[rev-vdW-DF2] otherwise H-passivated (110) surface of Si, band of the antisymmetric Si-H stretch of SiH3 bonded to Si (one mode per cell) at the reacting site after the step Si2H6(g) → Si2H5* + H* (at two bonded surface atoms (bare Si and bare Si)), simulation cell of 1.3 nm² (remark: the product may have lower forms): ν̃_harm = 2155 1/cm
[r²SCAN] RuAl (CsCl prototype), Σ3 (111)[11̄0] symmetric tilt grain boundary, Co on Ru site, substitutional at a Ru site 2.6 Å from the GB plane, one solute per 0.62 nm² (remark: not checked against measurements): segregation energy E_seg (zero: solute substituting in bulk RuAl, negative: bound) = 0.11 eV
[ωB97M-V/SMD//B3LYP-D4 with 12 explicit outer waters] NO₂⁻ in aqueous solution, singlet; ligand, in any protonation state: nitrite: mean total outer-water charge ⟨Q_IAO⟩ = -0.31 e
[ωB97M-V//ωB97X-D3(BJ)] gaseous BaH2, name: barium dihydride: H 1s character of the vertically ionized orbital = 87 %, contribution from outside the free atoms' occupied shells to the orbital emptied by vertical ionisation = 10 %, √⟨r²⟩ of the orbital emptied upon vertical ionization = 2.2 Å
[GGA-PBEsol] interstitial H in a stack of amorphous HfO₂ sandwiched between W(110) electrodes, with an excess of 6.2 O per nm², distance to the outermost electrode plane 1.2 Å, interface 1, sheet density 8.8×10¹³ cm⁻² (remark: one site in one model; not checked against measurements): formation energy with the electron reservoir at the electrode Fermi level and H₂ molecules as the atomic reservoir = -0.64 eV
[PBEsol on HSE06 geometries] C [Fd-3m], As on C's site next to a vacancy of C, charge +1, spin 1, about D3d symmetry, nucleus: C with 4 C at 1.51 to 1.56 Å, 1.51 Å from the atom with the most spin, mean of 12 alike: isotropic ¹³C hyperfine coupling constant = -1.50 MHz, ¹³C anisotropic hyperfine parameter b (A∥ = a + 2b) = 0.93 MHz, ∫(ρ↑ − ρ↓) dV over the atom's Voronoi cell = 0.013 electrons
[rev-vdW-DF2] cyclo[CCH₂CHCHCHCHCH₂CH] adsorbate on the Al-terminated θ-CuAl₂(001) facet: d_min(C–Al), adsorbate C to surface Al = 2.02 Å, d_max(C-C) within the adsorbate = 1.56 Å
[r2SCAN+rVV10] layered hexagonal AlN doped with 4.17 cat% B, held flat, 0 GPa, Al₄₆B₂N₄₈ quasirandom supercell, single configuration: effective coordination number of Al = 4.5, average bond distance of Al to its bonded neighbors = 1.934 Å, effective coordination number of B = 3.0, average bond distance of B to its bonded neighbors = 1.588 Å, effective coordination number of N = 4.2, average bond distance of N to its bonded neighbors = 1.901 Å
[HSE06 (partly with r2SCAN force constants) + T-matrix and Boltzmann transport] monoclinic Ga₂O₃, In replacing Ga, octahedral Ga site, neutral charge state, defect concentration 1 × 10²⁰ cm⁻³, directionally averaged (remark: the same calculation in r2SCAN missed its lab check): κ_L at 200 K = 24.1 W/(m·K), κ_L at 400 K = 11.0 W/(m·K), κ_L at 600 K = 7.27 W/(m·K)
[optB88-vdW//r2SCAN+rVV10] hydroxylated monoclinic ZrO₂(1̄11) facet bearing 4.5 bridging OH groups per square nanometer, reaction MoCl5 → MoCl4* + Cl* at a full inhibitor layer of butylphosphonic acid (bound by BuPO3H2 + OH* → PC4H10O3* + H2O; 4.5 per nm²), less one molecule per cell,, supercell area of 1.33 nm² (remark: not checked against measurements; a product has no bond to the surface, and might desorb; a surface atom is drawn up, over an unknown barrier; the reference layer relaxed to a lower form): ΔE_rxn (separated reactants → adsorbed products) = -1.66 eV
[r²SCAN] 4H-CSi, C vacancy defect, lowest-energy configuration for each charge state (remark: not checked against measurements): ΔV_rel (q = +1, E_F = E_V) = -0.8 Å3, defect relaxation volume in charge state +1 at E_F = E_CBM = -0.5 Å3, strain derivative of the defect formation energy, dE_f/dε, for biaxial tension in the (001) plane, q = +1, E_F at the VBM = 17 meV/%, lowest slope of formation energy vs. tensile strain among defect orientations, uniaxial stress along [100], charge +1, Fermi level at the valence band maximum = -15 meV/%, upper limit over orientations of the formation energy vs. tensile strain slope, uniaxial stress along [100], charge +1, Fermi energy at the valence band edge = 51 meV/%
[r2SCAN+rVV10//rev-vdW-DF2] elementary step CH₃CH(CH₃)NC(CH₃)(O)NCH(CH₃)CH₃* + O* → CH₃CH(CH₃)NC(CH₃)(O)NC(CH₃)CH₃* + OH* on Co(0001) (remark: the same calculation in rev-vdW-DF2 missed its lab check; its magnetic state may differ from rev-vdW-DF2's): E_TS − E_IS, with the reactants adsorbed separately as the initial state = 1.43 eV
[optB88-vdW//rev-vdW-DF2] elementary step CH₂NCH₂* + O* → CH₂NCH* + OH* on Cu(111) (remark: the same calculation in rev-vdW-DF2 missed its lab check): E_TS − E_IS, with the reactants adsorbed separately as the initial state = 1.05 eV
[r²SCAN] bcc W(110) / Ir2Si-terminated MnP-type IrSi(101) junction, lowest layer listed first, 15 and 4 surface cells matched, strain within 2.4%, close-packed rows parallel (remark: an idealized interface; a lower structure may exist): areal Bader charge density of the bottom W = 4.0 e/nm², net areal Bader charge of the upper IrSi layer = -4.0 e/nm²
[r2SCAN ΔSCF on r2SCAN+rVV10 geometries] amorphous HfO2 with 6.7 OH per nm², C atom (bonded to H, N and 2 C; one of 2 alike) of intact adsorbed SiH3(NiPr2), coverage 0.84 per nm² (remark: its lab check passed, but had no case like this; one small patch, and a learned potential made the glass): C 1s XPS binding energy referred to the vacuum level of the surface before adsorption and calibrated to a single measured peak = 290.55 eV
[optB88-vdW//r2SCAN+rVV10] amorphous SiO2 with 4.1 OH per nm², RuO4 adsorbed on a full inhibitor layer of butyltrihydroxysilane (bound by Si(nBu)(OH)3 + H* → SiC4H11O2* + H2O; 2.8 per nm²), less one molecule per cell,, 1.45 nm² cell (remark: not checked against measurements; one patch of a glass that a learned potential made; the slab has a lower form): energy of molecular adsorption, with negative values meaning bound = -0.74 eV
[scalar-relativistic r2SCAN] free pair of neutral nickel and molybdenum atoms, lowest unrestricted SCF solution located: twice the total spin projection (2S_z) at 0.6 Å = 4, twice the total spin projection (2S_z) at 0.7 Å = 4, twice the total spin projection (2S_z) at 0.8 Å = 4, twice the total spin projection (2S_z) at 0.9 Å = 4, twice the total spin projection (2S_z) at 1 Å = 4, twice the total spin projection (2S_z) at 1.1 Å = 4
[transition-state theory on optB88-vdW//r2SCAN+rVV10] Ru(0001) (clean surface), (cyclopentadienyl)tris(dimethylamido)hafnium adsorbed on a full inhibitor layer of N,N-dimethylaniline (bound by PhNMe2 → C8H10N* + ½ H2; 1.9 per nm²), supercell area of 1.57 nm² (remark: not checked against measurements; with estimated vibrations): E_a(molecular desorption, 250 °C) in the Arrhenius rate law = 0.83 eV, log10[k_des,mol (s⁻¹)] at 150 °C = 9.2, log10[k_des,mol (s⁻¹)] at 250 °C = 11.1, log10[k_des,mol (s⁻¹)] at 350 °C = 12.4
[r2SCAN+rVV10] non-crystalline InGaZnO₄ carrying 6.9 OH per nm² of surface, surface O atom (bonded to Zn and Ga, and to Si of the adsorbate; 0.5 Å below the adsorbate-free surface's top heavy atom) beside reacted trisilylamine (split into H8NSi3 (on O) and H (on Ga)), θ = 0.86 nm⁻² (remark: one small patch, and a learned potential made the glass; the surface is metastable, as it has a lower form; other products may be lower): bond distance R(O–Zn) = 1.94 Å, bond distance R(O–Ga) = 2.03 Å, O–Si bond length to the adsorbate = 1.64 Å
[transition-state theory on HSE06-D3(BJ)//r2SCAN+rVV10] amorphous Al2O3 with 7.2 OH per nm², Mo(CO)6 adsorbed on a full inhibitor layer of ethanol (bound by EtOH + OH* → C2H5O* + H2O; 5.4 per nm²), less one molecule per cell,, 1.11 nm² cell (remark: not checked against measurements; one patch of a glass that a learned potential made; the slab has a lower form; with estimated vibrations): E_a(molecular desorption, 250 °C) in the Arrhenius rate law = 0.69 eV, log10[k_des,mol (s⁻¹)] at 150 °C = 9.0, log10[k_des,mol (s⁻¹)] at 250 °C = 10.6, log10[k_des,mol (s⁻¹)] at 350 °C = 11.6
[r2SCAN+rVV10 with HSE06 band edges] hexagonal BN, Ni in an interstitial position, optimal growth conditions for doping, Ni at 0 eV on a chemical-potential scale where the pure element is 0 (remark: a lower state may be missing; not checked against measurements): ΔE_f(q = +1) with the Fermi energy at the VBM = 0.77 eV, ΔE_f(q = 0) with the Fermi energy at the VBM = 3.21 eV, ΔE_f(q = -1) with the Fermi energy at the VBM = 8.59 eV, ΔE_f(q = -2) with the Fermi energy at the VBM = 13.66 eV, formation energy (E_F = E_g/2) = 3.21 eV
[DD-r2SCAN] wurtzite AlN, W replacing Al, lowest-energy configuration for each charge state (remark: not checked against measurements): lowest principal value of the force dipole tensor at defect charge q = +3, Fermi level at the top of the valence band (positive when it dilates the crystal) = 1.2 eV, middle principal elastic dipole moment at charge +3, Fermi level at VBM (sign convention: positive expands the crystal) = 1.2 eV, largest eigenvalue of the defect force-dipole tensor at charge +3, with the Fermi level at the valence band edge (positive when the defect expands the lattice) = 23.2 eV
[ωB97M-V/SMD//B3LYP-D4 with no outer waters] aqueous species Al(C₆H₁₃NO₄)(OH)(H₂O)₄²⁺, octahedral, singlet, ligand bound by 1 carboxyl O, protonated at alcohol O ×2 and amine N; ligand, in any protonation state: bicinate: Al–ligand Wiberg bond order (carboxyl O donor) = 0.41, Wiberg index for the aluminum–hydroxide bond = 0.59, WBI_min(Al–OH2) = 0.33, largest Al–water Wiberg bond order = 0.35
[r²SCAN] the Σ19 (331)[1-10] symmetric tilt grain boundary in bcc W (remark: not checked against measurements): work of separation W_sep to relaxed, clean crystal surfaces = 4.81 J/m^2, work of cohesion of the perfect crystal across the grain-boundary planes = 7.63 J/m^2
[LAK on r2SCAN geometries] Ga-Zn-O in the amorphous phase (Ga:Zn at. ratio 2:1), Ga atom (bonded to 4 O; 2.17 Å from the defect) at an O vacancy (charge +2; the missing O was bonded to 3 Ga; nearest metals Ga at 2.2 Å, Ga at 2.2 Å, Ga at 2.8 Å, Ga at 3.3 Å and Zn at 3.4 Å) (remark: such values missed their lab check; a learned potential made the glass; includes a lasting rearrangement of the glass): quadrupole interaction constant C_Q of the ⁷¹Ga nucleus = -19.9 MHz
[ωB97X-D3(BJ)] gaseous BMe2(OH2)⁻, singlet, in loosely held pieces, anion of: aquadimethylboron: shortest B–C interatomic distance = 1.606 Å, B–O interatomic distance = 3.102 Å
[HSE06 + transition-state theory with r2SCAN prefactors] oxygen vacancy in amorphous In–Zn–O (In:Zn = 1:5), 150-atom supercell, sample 3 (remark: a learned potential made the glass; not checked against measurements; corrected for the glass's own relaxation; a lower path may be missing): log10 of the defect diffusivity in cm²/s, charge +2, 100 °C = -17.2, log10 of the defect diffusivity in cm²/s, charge +2, 200 °C = -13.9, log10 of the defect diffusivity in cm²/s, charge +2, 300 °C = -11.7, log10 of the defect diffusivity in cm²/s, charge +2, 400 °C = -10.2
[HSE06 on r2SCAN geometries] In-Ga-O in the amorphous phase (In:Ga at. ratio 1:1), O atom (bonded to 1 In and 2 Ga; 3.54 Å from the defect) at an O vacancy (charge 0; the missing O was bonded to 1 In and 2 Ga; nearest metals Ga at 1.6 Å, In at 2.2 Å, Ga at 3.1 Å, Ga at 3.7 Å and In at 3.8 Å) (remark: such values missed their lab check; a learned potential made the glass): ¹⁷O quadrupolar coupling constant C_Q = 5.65 MHz
[HSE06 on r2SCAN geometries] amorphous In-Ga-Zn-O (In:Ga:Zn = 5:1:3), O atom (bonded to 3 In and 1 Zn; 3.74 Å from the defect) at an O vacancy (charge 0; the missing O was bonded to 4 In; nearest metals In at 1.8 Å, In at 2.2 Å, In at 2.3 Å, In at 2.5 Å and In at 3.7 Å) (remark: such values missed their lab check; a learned potential made the glass): ¹⁷O quadrupolar coupling constant C_Q = 2.72 MHz
[PBE0-D3(BJ)//ωB97X-D3(BJ)] gas-phase reaction HfCp2Cl2 + Si(OH)2(OSiH3)2 → Hf(OSi(OH)(OSiH3)2)CpCl2 + CpH, second reactant: a molecular model of a geminal silanol; surface modeled: silica (remark: not checked against measurements): ΔH_rxn at 298 K = -20.7 kJ/mol
[ωB97M-V/SMD//B3LYP-D4] second transition state in the aqueous cleavage of the Si-N bond of Si(NH2)3-NHSiF3 (a cluster model of silicon nitride) by F⁻, 3 further explicit waters, etchant at 1 mol/L, associative path; at this point: Si-N breaks: Wiberg bond index (WBI) for the Si-N bond to the departing group = 0.03, IAO charge on the central Si atom = 1.86 e, intrinsic atomic orbital (IAO) charge of the departing nitrogen = -1.28 e
[r2SCAN on r2SCAN+rVV10 geometries] bare NiAl(110) surface, Hf atom (bonded to 4 N, and to Ni of the surface) of intact adsorbed Hf(NMe2)4, θ = 1.08 nm⁻²: atoms-in-molecules (AIM) charge on Hf in the ground state = 2.25 e, atoms-in-molecules (AIM) charge on Hf with the core vacancy present and its charge counted = 2.00 e, change in adsorbate Bader electron population from the ground state to the core-hole state (overestimates electron transfer) = 0.95